PbSiO3 (Pmmn) by r2SCANh => calculated direct gap Eg,dir 4.638 eV, median ħω of optical transitions 8.745 eV
C10H6Br6N2O2 (P-1) by HSE06+D3(BJ) => calculated direct gap Eg,dir 3.111 eV
Sn4Se3SC4N4F4 (Pm), (001) plane strained biaxially by -0.75% by HSE => calculated direct gap Eg,dir 3.613 eV
C16H11ClO (P1) by TASK => calculated direct gap Eg,dir 2.680 eV